DFT results

formula & space group & system & theory & remark & formation energy [eV] \\
\hline
MnFe9Co2 & P4/mmm & neutral point defect V_{Fe} (site 4 of 4), relative to the pure elements, supercell of 24 atoms & r2SCAN meta-GGA & - & 3.07 \\
V2W & I4/mmm & neutral point defect Vac_{W}, supercell size: 27 atoms, chemical potential limit: V-rich & DFT-LDA & doubtful: it includes the strain energy of another functional's geometry & 3.70 \\
PtAgCu6 & P4/mmm & neutral point defect V_{Cu} (next to 4 Ag and 8 Cu), relative to the pure elements, supercell of 32 atoms & DFT (PBEsol) & - & 0.95 \\
V2ReMoS8 & Pmm2 & neutral point defect O_{i}, relative to the pure elements, supercell of 24 atoms & DFT-LDA & doubtful: it includes the strain energy of another functional's geometry & 0.64 \\
Au4Ag5InSn2 & P3m1 & neutral Ag-on-In antisite, 48-atom cell, from the pure elements & PET-OMAD-S (machine-learned potential) & - & -0.18 \\
In2Al & Fddd & neutral point defect Al_{In} (13-fold site), supercell size: 36 atoms, chemical potential limit: In-rich & r2SCAN meta-GGA & - & 0.13 \\
Sr3Ag2Ga7 & C2/m & neutral Ga vacancy (7-fold site), 36-atom cell, from the pure elements & HSE06 hybrid DFT & doubtful: it includes the strain energy of another functional's geometry & 1.09 \\
YMn8Fe4 & I4/mmm & neutral point defect Fe_{Mn} (14-fold site), relative to the pure elements, supercell of 26 atoms & r2SCAN meta-GGA & doubtful: the cell may not be fully relaxed & -0.15 \\
Nb5MoSn2 & P-4m2 & neutral point defect V_{Sn}, relative to the pure elements, supercell of 32 atoms & MACE-MPA-0 (machine-learned potential) & - & 3.88 \\
Ni3Cu & I4/mmm & neutral point defect V_{Ni} (site 2 of 3), supercell size: 32 atoms, chemical potential limit: Ni-rich & MACE-MPA-0 (machine-learned potential) & - & 1.37 \\
Zr2Ti4MoN7 & P-1 & neutral point defect V_{Ti} (site 2 of 2), relative to the pure elements, supercell of 42 atoms & HSE06 hybrid DFT & doubtful: it includes the strain energy of another functional's geometry & 2.44 \\
D019 Mg3Y & P63/mmc & neutral point defect H_{i}, supercell size: 24 atoms, chemical potential limit: Mg-rich & DFT (PBEsol) & - & -0.62 \\
In2Ga3As4Sb & I-4m2 & neutral point defect Li_{i}, relative to the pure elements, supercell of 30 atoms & r²SCAN+SOC & doubtful: it includes the strain energy of another functional's geometry & 0.12 \\
K2AuBr4 & P4/mmm & neutral point defect V_{Au}, relative to the pure elements, supercell of 28 atoms & DFT (PBEsol) & - & 0.27 \\
Pb2SnSeTe2 & P3m1 & neutral point defect Se_{Sn}, relative to the pure elements, supercell of 24 atoms & HSE06 hybrid DFT & doubtful: it includes the strain energy of another functional's geometry & 2.05 \\
BaSrAl4O8 & Imm2 & neutral point defect V_{O} (site 3 of 3), relative to the pure elements, supercell of 28 atoms & TM & doubtful: it includes the strain energy of another functional's geometry & 6.19 \\
Ti3B2 & P4/mbm & neutral point defect V_{Ti} (12-fold site), supercell size: 30 atoms, chemical potential limit: B-rich & r2SCAN meta-GGA & - & 0.75 \\
BaPdSbO6 & P312 & neutral point defect H_{i}, relative to the pure elements, supercell of 27 atoms & r²SCAN+rVV10 & - & -2.13 \\
Ru2NiCu & P4/mmm & neutral Cu-on-Ru antisite, 36-atom cell, from the pure elements & HSE06 hybrid DFT & doubtful: it includes the strain energy of another functional's geometry & -0.50 \\
alpha-NbO2 & - & neutral point defect H_{i}, supercell size: 48 atoms, chemical potential limit: O-rich & DFT-LDA & doubtful: it includes the strain energy of another functional's geometry & 0.19 \\
Ga5Al2As6Sb & R3m & neutral point defect V_{Ga} (site 5 of 5), relative to the pure elements, supercell of 42 atoms & r2SCAN meta-GGA & - & 3.71 \\
Na2TiF6 & P-31m & neutral point defect V_{Na}, relative to the pure elements, supercell of 27 atoms & SevenNet-l3i5 (machine-learned potential) & - & 5.38 \\
InGa7P2As6 & P1 & neutral Ga-on-P antisite (site 2 of 2), 32-atom cell, from the pure elements & r²SCAN+SOC & doubtful: it includes the strain energy of another functional's geometry & 2.20 \\
Hf4TiCN4 & I4/m & neutral point defect C_{i}, relative to the pure elements, supercell of 30 atoms & HSE06 hybrid DFT & doubtful: it includes the strain energy of another functional's geometry & 3.93 \\
MgCd2SeTe2 & Cm & neutral Te vacancy (site 2 of 4), 36-atom cell, from the pure elements & HSE06 hybrid DFT & - & 3.19 \\
Li2LaBiSe4 & P2/m & neutral La vacancy, 32-atom cell, from the pure elements & AM05 & doubtful: it includes the strain energy of another functional's geometry & 7.89 \\
InAl7PAs7 & Cm & neutral point defect P_{As} (site 4 of 5), relative to the pure elements, supercell of 32 atoms & r²SCAN+rVV10 & - & -0.16 \\
CdHgZn2Se4 & Pm & neutral point defect V_{Se} (next to 2 Cd, 1 Hg and 1 Zn), relative to the pure elements, supercell of 32 atoms & OFR2 & doubtful: it includes the strain energy of another functional's geometry & 1.61 \\
MgScSe2 & P-3m1 & neutral Se interstitial, 36-atom cell, from the pure elements & HSE06 hybrid DFT & doubtful: it includes the strain energy of another functional's geometry & 0.90 \\
Ti2FeRh2CuAl2 & P-4m2 & neutral point defect Ti_{Rh} (site 1 of 2), relative to the pure elements, supercell of 32 atoms & r²SCAN+rVV10 & doubtful: it includes the strain energy of another functional's geometry & 2.26 \\
Co3Pt4Ni & I4/mmm & neutral point defect Ni_{Co} (next to 4 Ni and 8 Pt), relative to the pure elements, supercell of 32 atoms & MACE-MPA-0 (machine-learned potential) & - & -0.03 \\
Ca2MgPt4Ge3 & C222 & neutral point defect V_{Pt} (site 2 of 3), relative to the pure elements, supercell of 30 atoms & DFT (PBEsol) & - & 1.29 \\